We ran PW91 on rock-salt scandium phosphide (space group Fm-3m) and found that its DOS near E_F (about ±0.2 eV) is 0.127 states/eV per atom. We ran GGA-PBE on SrSnTi2O6 (space group I-42m) and found that its lowest ω_opt(Γ) (< 0 if imaginary) is -178.0 cm^-1. When rock-salt KCl (space group Fm-3m) (at 4 GPa) is calculated with HSE06@PBE, the calculated bandgap energy is 7.0 eV. As measured, KCl (rock-salt, Fm-3m) at ambient pressure has a band gap of 8.5 eV (approximate). We ran PET-OMAD-S (machine-learned potential) on orthorhombic molybdenum digermanide (ε_[100] = +3.6%, uniaxial) and found that its strain energy is 12.31 meV/atom and its uniaxial stress (tension positive) is 7.393 GPa. When Ta2WRu (space group P4/mmm) (-1.5% uniaxial strain along [110]) is calculated with PET-OMat-S (machine-learned potential), the lowest ω_opt(Γ) (< 0 if imaginary) is 100.8 cm^-1. We ran GGA-PBE on CdMgTe2 (space group P3m1) and found that its D_calc is 4.631 g/cm3, its mean nearest-neighbour (NN) spacing is 2.829 angstrom, its a is 4.633 angstrom, its c-axis length is 7.561 angstrom and its mean bond length between the Mg site and its 4 nearest neighbours is 2.821 angstrom. When EuMg2Bi2 (space group P-3m1) (biaxial ε_∥ = +2.4%, (0001) plane) is calculated with r²SCAN, the DOS near E_F (about ±0.2 eV) is 0.552 states/eV per atom, the spin polarisation of the electronic states near the Fermi level is 99.40 % and the largest on-site spin moment is 6.594 μB. We ran PET-OMat-S (machine-learned potential) on VNb (space group P2_1/m) and found that its E_f is 0.1 eV/atom. We ran LDA on ReO3-type tungsten trioxide and found that its calculated direct band gap is 1.629 eV. Measurements on WO3 (P21/c) find a smallest direct gap of 3.5 eV (direct optical gap, photoelectrochemical). We ran GGA-PBE on Ta2VMoP4 (space group Pm) (ε_[010] = -1%, uniaxial) and found that its volume per atom is 15 A^3/atom. We ran Stillinger-Weber (force field) on Zn4TeSe3 (space group R3m) and found that its shear modulus (VRH average) is 31.89 GPa, its E_VRH is 83.90 GPa, its c11 is 140.7 GPa, its c12 is 63.38 GPa, its c13 is 45.59 GPa and its c33 is 104.2 GPa. We ran MACE-MPA-0 (machine-learned potential) on YScGa4N6 (space group Cm) (biaxial ε_∥ = +1.2%, (001) plane) and found that its volume per atom is 13 A^3/atom. When CoRhAl2 (space group P4/mmm) (at 12 GPa) is calculated with GGA-PBEsol, the DOS near E_F (about ±0.2 eV) is 0.361 states/eV per atom, the spin polarisation of the electronic states near the Fermi level is 13.18 % and the largest on-site spin moment is 0.184 μB. When ZnSnO2 (space group Imma) is calculated with r²SCAN, the calculated bandgap energy is 1.6 eV. We ran GGA-PBE on Pt8In2As (space group P4/mmm) and found that its volume per atom is 17 A^3/atom. We ran PET-OMat-S (machine-learned potential) on Ni2GeSi (space group Pmn2_1) (ε_[001] = -2.4%, uniaxial) and found that its volume per atom is 13 A^3/atom. When TiVO3 (space group R3c) is calculated with SevenNet-l3i5 (machine-learned potential) (remark: not the ground state), the volume per atom is 11 A^3/atom. We ran HSE on Y2ZnO4 (space group R3m) (biaxial ε_∥ = -4.5%, (11-20) plane) and found that its calculated bandgap energy is 3.8 eV. When RuRhGa2 (space group P4/mmm) is calculated with PET-OMat-S (machine-learned potential), the c44 is 80.24 GPa, the ν_VRH is 0.307, the longitudinal wave velocity of the polycrystalline aggregate is 5.417 km/s, the transverse sound velocity v_t of the polycrystalline aggregate is 2.856 km/s and the Debye temperature from elastic constants is 395.4 K. We ran GGA-PBE on CoSbO4 (space group I-4m2) (biaxial ε_∥ = -1.6%, (100) plane) (remark: doubtful) and found that its net spin moment is 0.2 μB per atom. We ran SevenNet-0 (machine-learned potential) on cobalt aluminide (space group Cm) and found that its volume per atom is 12 A^3/atom. We ran PBE+D3(BJ) on GaTaCl8 (space group P2) (with the lattice vectors of InTaCl8) and found that its mean nearest-neighbour (NN) spacing is 2.258 angstrom. We ran r²SCAN on HfMo3N4 (space group P2/m) and found that its a is 4.985 angstrom, its lattice parameter b is 2.922 angstrom, its c-axis length is 5.725 angstrom, its D_calc is 10.40 g/cm3, its mean nearest-neighbour (NN) spacing is 2.191 angstrom and its β (conventional cell) is 90.30 °. We ran GFN1-xTB (tight binding) on GeSi7 (space group Pmm2) and found that its lowest ω_opt(Γ) (< 0 if imaginary) is 92.84 cm^-1.